First-principles data

* RaCe₂S₃ (P3̄m1, trigonal): r²SCAN+rVV10 Ce-site μ_spin magnitude (incl. SOC) 1.02 μB
* V₂O₃F (Amm2, orthorhombic): r²SCAN+U calculated band gap 0.74 eV
* Mg₄IrPt₃ (P4/mmm, tetragonal): r2SCAN real part of the dielectric function at 633 nm -14, optical dielectric constant (imaginary part, 633 nm) 17
* NbMnRuAl (F4̄3m, cubic): r2SCAN log-log slope of magnetic moment versus volume 1.20, bulk modulus 162 GPa
* CaSc₃S₄ (Cmmm, orthorhombic): r2SCAN reflectance at a wavelength of 450 nm 4 %, reflectance at a wavelength of 550 nm 40 %, reflectance at a wavelength of 633 nm 64 %, reflectance at a wavelength of 650 nm 68 %
* C14H12Br2S3 (P21212): r²SCAN+rVV10 calculated minimum direct band gap 3.66 eV
* CaBi₄ (C2/c, monoclinic): r²SCAN+rVV10 L* 84, CIE 1976 a* coordinate 0.00, CIELAB b* (+ yellow, − blue) 0.00, CIELAB chroma C* 0.00
* BiNi₂Te₃ (P3̄m1, trigonal): HSE06 calculated band gap 0.00 eV
* Y2AsO (Pmmn): r2SCAN elastic stiffness C11 188 GPa, elastic stiffness C12 66.0 GPa, elastic stiffness C13 37.3 GPa, elastic stiffness C22 174 GPa, elastic stiffness C23 67.3 GPa, elastic stiffness C33 134 GPa
* La₆Ir₃Sb (P2₁/m, monoclinic): r2SCAN Fermi-level density of states 0.62 per eV per atom
* C₁₀H₈F₂O₂ (P1, triclinic): r²SCAN+rVV10 shifted to the HSE06 gap direct absorption onset at α = 1 μm⁻¹ 4.74 eV, calculated E_onset − Eg 0.13 eV, direct absorption onset at α = 10 μm⁻¹ 4.77 eV, optical absorption coefficient for vertical transitions at a wavelength of 589 nm 0.00 per μm, photovoltaic efficiency limit of a 0.5 μm film from direct optical transitions 0.0 %
* LaNi4Sn2 (I4/mcm): r2SCAN number of 5d electrons per lanthanum atom in filled states 2.3, occupied La 5d band centre relative to EF -2.59 eV, number of 4f electrons per lanthanum atom in filled states 0.2, occupied La 4f band centre relative to EF -1.69 eV, number of 3d electrons per nickel atom in filled states 8.9, occupied Ni 3d band centre relative to EF -1.75 eV